Simulation summary

At the ωB97M-V/SMD//B3LYP-D4 level, the aqueous oxidation of the Si-Si bond of Si(OH)-Si under the dimer of a nine-atom cage cut from Si(100) and capped with H (a cluster model of silicon) by peracetic acid (3 further explicit waters, etchant at 1 mol/L, multistep oxidation) (remark: this method missed its lab check; the change with temperature is unreliable) shows a maximum Gibbs energy rise from the reactants or any minimum to a later transition state at 80 °C of 90.4 kJ mol⁻¹ and a decadic logarithm of the Eyring–Polanyi rate per bond in s⁻¹ at 80 °C with etchant at 1 mol dm⁻³ of -0.5.
According to ωB97M-V/SMD//B3LYP-D4, the aqueous cleavage of the Si-Si bond of SiH3-SiH3 (a cluster model of silicon) by HF2⁻ with NH4⁺ (3 further explicit waters, etchant at 1 mol/L, its parts already together, associative path) (remark: this method missed its lab check; the change with temperature is unreliable) has a maximum Gibbs energy rise from the reactants or any minimum to a later transition state at 80 °C of 110.4 kJ mol⁻¹ and a per-bond log10 TST rate (rate in s⁻¹) for 1 M preassociated etchant at T = 80 °C of -3.5.
According to ωB97M-V/SMD//B3LYP-D4, Si–Si bond scission by OH⁻ in water for the silicon model cluster Si(OH)F2–SiH3 (1 M etchant, 3 more waters treated explicitly, associative channel) (remark: this method missed its lab check; the change with temperature is unreliable) has a maximum Gibbs energy rise from the reactants or any minimum to a later transition state at 80 °C of 52.3 kJ mol⁻¹ and a decadic logarithm of the Eyring–Polanyi rate per bond in s⁻¹ at 80 °C with etchant at 1 mol dm⁻³ of 5.1.
At the ωB97M-V/SMD//B3LYP-D4 level, the aqueous cleavage of the Ge-Si bond of GeH-Si at a corner of a ten-atom cage cut from silicon and capped with H, as on a (111) face, with Si elsewhere (a cluster model of SiGe) by HF2⁻ (3 further explicit waters, etchant at 1 mol/L, direct path with no adduct) (remark: this method missed its lab check; the change with temperature is unreliable; ωB97M-V's barriers for Ge and SiGe are far above those from measured etch rates) shows a maximum Gibbs energy rise from the reactants or any minimum to a later transition state at 80 °C of 177.7 kJ mol⁻¹ and a decadic logarithm of the Eyring–Polanyi rate per bond in s⁻¹ at 80 °C with etchant at 1 mol dm⁻³ of -13.4.
At the ωB97M-V/SMD//B3LYP-D4 level, the aqueous cleavage of the Ga-As bond of Ga(OH)2(H2O)-AsH2 (a cluster model of GaAs) by HF (3 further explicit waters, etchant at 1 mol/L, a path on which the metal first binds the new group) (remark: this method missed its lab check; the change with temperature is unreliable; the metal has fewer neighbors than in many solids, so may react far more easily than its film; the metal may hold too few waters; ωB97M-V's barriers on metals are below measured ones) shows a maximum Gibbs energy rise from the reactants or any minimum to a later transition state at 80 °C of 81.8 kJ mol⁻¹ and a decadic logarithm of the Eyring–Polanyi rate per bond in s⁻¹ at 80 °C with etchant at 1 mol dm⁻³ of 0.8.
According to ωB97M-V/SMD//B3LYP-D4, the aqueous cleavage of the In-O bond of In(OH)2(H2O)-OSn(OH)3 (a cluster model of an oxide of In, Ga, Zn or Sn, such as IGZO or ITO) by H2O2 (keeping its O-O bond) (with 3 extra explicit water molecules and 1 M etchant, route where the new group first attaches to the metal) (remark: this method missed its lab check; the change with temperature is unreliable; the metal has fewer neighbors than in many solids, so may react far more easily than its film; the metal may hold too few waters; ωB97M-V's barriers on metals are below measured ones; forms with a further bridge, which can be much lower, were left out) has a maximum Gibbs energy rise from the reactants or any minimum to a later transition state at 80 °C of 42.9 kJ mol⁻¹ and a decadic logarithm of the Eyring–Polanyi rate per bond in s⁻¹ at 80 °C with etchant at 1 mol dm⁻³ of 6.5.
According to ωB97M-V/SMD//B3LYP-D4, the breaking of the Si–N bond by aqueous HF plus H3O⁺ in a Si(OSiH3)2(NH2)-NHSiH3 cluster representing silicon oxynitride (with 3 extra water molecules treated explicitly, 1 mol L⁻¹ preassembled etchant, via an associative pathway) (remark: this method missed its lab check; the change with temperature is unreliable; probably overstates the barrier, as another protonated group would leave first; another path, with a much lower barrier, may be taken instead; ωB97M-V's Si-N barriers are far below those from measured etch rates) has a maximum Gibbs energy rise from the reactants or any minimum to a later transition state at 80 °C of 30.7 kJ mol⁻¹ and a per-bond log10 TST rate (rate in s⁻¹) for 1 M preassociated etchant at T = 80 °C of 8.3.
At the ωB97M-V/SMD//B3LYP-D4 level, Hf–O bond cleavage in Hf(OH)3-OHf(OH)3 (a cluster model of HfO2) by H2O2 in aqueous solution with the reagent's O–O bond left intact (with 3 extra explicit water molecules and 1 M etchant, route where the new group first attaches to the metal) (remark: this method missed its lab check; the change with temperature is unreliable; the metal has fewer neighbors than in many solids, so may react far more easily than its film; the metal may hold too few waters; ωB97M-V's barriers on metals are below measured ones; forms with a further bridge, which can be much lower, were left out) shows a maximum Gibbs energy rise from the reactants or any minimum to a later transition state at 80 °C of 55.7 kJ mol⁻¹ and a decadic logarithm of the Eyring–Polanyi rate per bond in s⁻¹ at 80 °C with etchant at 1 mol dm⁻³ of 4.6.
At the ωB97M-V/SMD//B3LYP-D4 level, the aqueous cleavage of the Si-O bond of Si(OH)2-O in the ring Si(OH)2O(Si(OH)2O)3 (a cluster model of SiO2) by water (helped by H3PO4) (1 M etchant, 3 more waters treated explicitly, associative channel) (remark: this method missed its lab check; the change with temperature is unreliable) shows a maximum Gibbs energy rise from the reactants or any minimum to a later transition state at 80 °C of 77.7 kJ mol⁻¹, a decadic logarithm of the Eyring–Polanyi rate per bond in s⁻¹ at 80 °C with etchant at 1 mol dm⁻³ of 1.4, a maximum Gibbs energy rise from the reactants or any minimum to a later transition state at 160 °C of 96.1 kJ mol⁻¹ and a decadic logarithm of the Eyring–Polanyi rate per bond in s⁻¹ at 160 °C with etchant at 1 mol dm⁻³ of 1.4.
At the ωB97M-V/SMD//B3LYP-D4 level, the aqueous cleavage of the Si-O bond of Si(OSi(OH)3)2(OH)-OSi(OH)3 (a cluster model of SiO2) by F⁻ (3 further explicit waters, etchant at 1 mol/L, associative path) (remark: this method missed its lab check; the change with temperature is unreliable) shows a maximum Gibbs energy rise from the reactants or any minimum to a later transition state at 80 °C of 66.5 kJ mol⁻¹ and a decadic logarithm of the Eyring–Polanyi rate per bond in s⁻¹ at 80 °C with etchant at 1 mol dm⁻³ of 3.0.
According to ωB97M-V/SMD//B3LYP-D4, the Ge-Ge bond-breaking step in germanium etching by aqueous F⁻ (cluster model Ge(GeH3)2F-GeH3) (1 M etchant, 3 more waters treated explicitly, associative channel) (remark: this method missed its lab check; the change with temperature is unreliable; ωB97M-V's barriers for Ge and SiGe are far above those from measured etch rates) has a maximum Gibbs energy rise from the reactants or any minimum to a later transition state at 80 °C of 142.4 kJ mol⁻¹ and a decadic logarithm of the Eyring–Polanyi rate per bond in s⁻¹ at 80 °C with etchant at 1 mol dm⁻³ of -8.2.
At the ωB97M-V/SMD//B3LYP-D4 level, the aqueous cleavage of the Si-N bond of Si(NHSiH3)3-NH2 (a cluster model of silicon nitride) by H2PO4⁻ (3 further explicit waters, etchant at 1 mol/L, associative path) (remark: this method missed its lab check; the change with temperature is unreliable; ωB97M-V's Si-N barriers are far below those from measured etch rates) shows a maximum Gibbs energy rise from the reactants or any minimum to a later transition state at 80 °C of 48.4 kJ mol⁻¹, a decadic logarithm of the Eyring–Polanyi rate per bond in s⁻¹ at 80 °C with etchant at 1 mol dm⁻³ of 5.7, a maximum Gibbs energy rise from the reactants or any minimum to a later transition state at 160 °C of 65.3 kJ mol⁻¹ and a decadic logarithm of the Eyring–Polanyi rate per bond in s⁻¹ at 160 °C with etchant at 1 mol dm⁻³ of 5.1.
At the ωB97M-V/SMD//B3LYP-D4 level, the aqueous cleavage of the Si-H bond of Si(OSiH3)3-H (a cluster model of silicon's native oxide) by HCl (3 further explicit waters, etchant at 1 mol/L, its parts already together, direct path with no adduct) (remark: this method missed its lab check; the change with temperature is unreliable) shows a maximum Gibbs energy rise from the reactants or any minimum to a later transition state at 80 °C of 142.6 kJ mol⁻¹ and a per-bond log10 TST rate (rate in s⁻¹) for 1 M preassociated etchant at T = 80 °C of -8.2.
According to ωB97M-V/SMD//B3LYP-D4, the aqueous cleavage of the Ga-O bond of Ga(OH)2(H2O)-OSn(OH)3 (a cluster model of an oxide of In, Ga, Zn or Sn, such as IGZO or ITO) by HF with H3O⁺ (3 further explicit waters, etchant at 1 mol/L, its parts already together, a path on which the metal first binds the new group) (remark: this method missed its lab check; the change with temperature is unreliable; the metal has fewer neighbors than in many solids, so may react far more easily than its film; the metal may hold too few waters; ωB97M-V's barriers on metals are below measured ones; forms with a further bridge, which can be much lower, were left out) has a maximum Gibbs energy rise from the reactants or any minimum to a later transition state at 80 °C of 27.2 kJ mol⁻¹ and a per-bond log10 TST rate (rate in s⁻¹) for 1 M preassociated etchant at T = 80 °C of 8.8.
According to ωB97M-V/SMD//B3LYP-D4, Si nitride Si-N scission by HF (Si(NHSiH3)2(NH2)-NH2 cluster, aqueous phase) (1 M etchant, 3 more waters treated explicitly, associative channel) (remark: this method missed its lab check; the change with temperature is unreliable; ωB97M-V's Si-N barriers are far below those from measured etch rates) has a maximum Gibbs energy rise from the reactants or any minimum to a later transition state at 80 °C of 22.5 kJ mol⁻¹ and a decadic logarithm of the Eyring–Polanyi rate per bond in s⁻¹ at 80 °C with etchant at 1 mol dm⁻³ of 9.5.
At the ωB97M-V/SMD//B3LYP-D4 level, the aqueous cleavage of the Si-B bond of SiH2(OH)-BH3⁻ (a cluster model of boron-doped silicon) by F⁻ (direct reaction in 1 M etchant without forming an adduct, 3 extra explicit solvent waters) (remark: this method missed its lab check; the change with temperature is unreliable; continuum solvation is poor at so high a charge) shows a maximum Gibbs energy rise from the reactants or any minimum to a later transition state at 80 °C of 169.6 kJ mol⁻¹ and a decadic logarithm of the Eyring–Polanyi rate per bond in s⁻¹ at 80 °C with etchant at 1 mol dm⁻³ of -12.2.